Computed values

Crystal, Space group, Functional, Result
C15 erbium dialuminide, -, r2SCAN, partial DOS of Er 5d states at EF per eV and Er atom 1.04; partial DOS of Al 3p states at EF per eV and Al atom 0.34
In2SnBi2, C2/m, r²SCAN+rVV10, interband part of Im ε(ω) at a photon energy of 3 eV 13; interband part of Im ε(ω) at a photon energy of 5 eV 2.4